At the DFT-r2SCAN level, a (110)-oriented surface of Au2Se2Sr (space group I4_1/amd) shows a surface energy per unit area of 0.37 J m-2.
At the DFT-r2SCAN level, a (111)-oriented surface of MnP-type palladium monosilicide shows an electron work function of 4.79 eV.
At the DFT-r2SCAN level, a (100)-oriented surface of calcium bismuth tantalate (space group Cmc2_1) (alternative slab cut) shows a surface energy per unit area of 1.30 J m-2.
At the band alignment (HSE06, as a correction to r2SCAN+rVV10) level, a (0001)-oriented surface of Cr2InKO8 (space group R-3) shows a lower of the HSE06 electron and hole injection barriers from CdTe of 0.34 eV, a HSE06 hole injection barrier from CdTe at the lowest-energy surface of 2.14 eV and a conduction-band discontinuity with respect to CdTe (HSE06 hybrid functional, lowest-energy surface) of 0.34 eV.
According to G0W0 from r2SCAN, FNdO6Ta2 (space group Imma) (remark: 4f levels left out) has a quasi-particle gap from single-shot GW of 5.20 eV.
At the r2SCAN+rVV10 level, (H3O)MgZr2(HSO4)(SO4)5·3H2O (space group P1) shows a formation energy from the elements of -1.70 eV per atom.
At the r2SCAN+rVV10 level, Ag3BiTe4 (space group I-42m) shows a density ρ of 6.50 g/cm^3, a formation energy ΔEcp relative to the most competing phases of 135 meV atom⁻¹, a cohesive energy per atom of 2.75 eV per atom and a N(EF) of 0.46 per eV per atom.
At the DFT (LDA) level, a (112)-oriented surface of TiAl3-type Pd3Ta shows a surface energy per unit area of 2.31 J m-2.
At the r2SCAN+U level, BeCa8Fe6O48Si16Zn (space group C2) shows an atomic volume of 11.2 Å^3/atom.
At the DFT-r2SCAN level, Mn (space group Im-3m) shows a calculated bandgap of 0.00 eV. In the lab, Mn (phase not stated) shows a band gap of 0 eV (a metal, no gap).
According to DFT-r2SCAN, Co2Mg3Nd4 (space group P2/m) has an average energy of a set of vacancies of 1.29 eV.
According to r2SCAN+rVV10, TiO (space group P-62m) has a formation energy from the elements of -2.87 eV per atom. When TiO (phase not stated) is measured, the formation enthalpy is -124.15 kcal/mol (298 K).